Calculated properties

ScMn6Sn3Si3 in P-6m2, -1.2% biaxial strain in the (0001) plane by PET-OMat-S (machine-learned potential) => volume 15.0 Å^3/atom
ordered Zn0.8Hg0.2S in I-4m2 by Stillinger-Weber (force field) => frequency of the lowest Γ-point optical mode (negative values denote imaginary frequencies) 45.41 cm^-1
Fe2CoPt in P-6m2 by SevenNet-0 (machine-learned potential) => frequency of the lowest Γ-point optical mode (negative values denote imaginary frequencies) 59.49 cm^-1
HfZr2TiN4 in C2 by GGA-PBE => volumetric mass density 8.434 g/cm3, ⟨dNN⟩ 2.228 Å, cell parameter a 6.253 Å, lattice parameter b 10.82 Å, cell length c 6.240 Å, β (conventional cell) 119.9 °
Cs2PbSnI6 in P4/m, -3.6% biaxial strain in the (001) plane by GGA-PBEsol => volume 43.8 Å^3/atom
Ti3Ta5C4 in P3m1 by GGA-PBEsol => formation energy -0.57 eV atom⁻¹
Ti6AlSiC4 in P-6m2, -3% uniaxial strain along [11-20] by GGA-PBE => electronic density of states near the Fermi level (within about 0.4 eV) 0.329 states/eV per atom, elastic strain energy 12.10 meV per atom, applied uniaxial stress (σ > 0 for tension) -10.42 GPa
SnReSe4 in P2/m, under 1 GPa pressure by r2SCAN+rVV10 => electronic density of states near the Fermi level (within about 0.2 eV) 0.477 states/eV per atom, spin polarisation in the vicinity of the Fermi level -17.80 %, largest local spin magnetic moment μ_spin 0.626 μB